KBaAu2H6 in C2/c
functional: HSE06 hybrid DFT
computed Eg: 0.00 eV

CoFe5(PO4)6 in R3
functional: HSE06 hybrid DFT
computed Eg: 2.94 eV

Sr(HF2)2 in Fddd
functional: HSE06 hybrid DFT
computed Eg: 9.78 eV

CuSi2P3 in Cc
functional: HSE06 hybrid DFT
computed Eg: 0.98 eV

K3CrPu2Te6 in C2/m
functional: HSE06 hybrid DFT
computed Eg: 0.87 eV

K3Mg2F7 in I4/mmm
functional: HSE06 hybrid DFT
computed Eg: 9.01 eV

LaPdCuAu in R3m
functional: r2SCAN meta-GGA
computed Eg: 0.00 eV

Sc3CrS6 in R-3
functional: HSE06 hybrid DFT
computed Eg: 1.66 eV

CrSn2Se4 in Pbam
functional: HSE06 hybrid DFT
computed Eg: 0.00 eV

CuPdO3 in Cmc2_1
functional: HSE06 hybrid DFT
computed Eg: 0.26 eV

La3Ga2 in C2/c
functional: r2SCAN meta-GGA
computed Eg: 0.00 eV

Sn5Te6 in R-3m
functional: HSE06 hybrid DFT
computed Eg: 0.00 eV

TlPb2MnCl8 in P2/m
functional: r2SCAN+U+rVV10
computed Eg: 0.08 eV

ilmenite-type LiAsO3 in R-3
functional: HSE06 hybrid DFT
computed Eg: 5.85 eV

LiRh(CO3)2 in R-3
functional: HSE06 hybrid DFT
computed Eg: 3.93 eV

BaZn2Ga in R-3m
functional: r2SCAN meta-GGA
computed Eg: 0.00 eV

Cu5Au2Si in I4/mmm
functional: r2SCAN meta-GGA
computed Eg: 0.00 eV

TlY2F7 in Cmmm
functional: HSE06 hybrid DFT
computed Eg: 6.62 eV

Na2Os2O7 in Imma
functional: HSE06 hybrid DFT
computed Eg: 0.74 eV

Mg4ZnIn5 in P4/mmm
functional: r2SCAN meta-GGA
computed Eg: 0.00 eV

LiSrInF6 in P312
functional: HSE06 hybrid DFT
computed Eg: 7.83 eV

C7H14ClN10O6Sm in P-1
functional: HSE06 hybrid DFT
remark: 4f levels left out
computed Eg: 5.34 eV

Fe2AlO2(BO3) in Pbam
functional: HSE06 hybrid DFT
computed Eg: 2.78 eV

Y5NS4 in I4/mmm
functional: r2SCAN meta-GGA
computed Eg: 0.00 eV

K2Ti(OH)6 in R-3
functional: HSE06 hybrid DFT
computed Eg: 5.06 eV

MoPd2Au in R3m
functional: r2SCAN meta-GGA
computed Eg: 0.00 eV

C16H10HgN4S4 in C2
functional: HSE06 hybrid DFT
computed Eg: 3.44 eV

Li2Fe2Mo3O12 in Pbcn
functional: HSE06 hybrid DFT
computed Eg: 2.68 eV

K5Cd3F12 in P-62m
functional: HSE06 hybrid DFT
computed Eg: 0.00 eV

C13H8ClNO3 in P-1
functional: HSE06 hybrid DFT
computed Eg: 2.87 eV

shandite-type Pd3Pb2S2
functional: HSE06 hybrid DFT
computed Eg: 0.00 eV

LaMg2AuIn in I4mm
functional: r2SCAN meta-GGA
computed Eg: 0.00 eV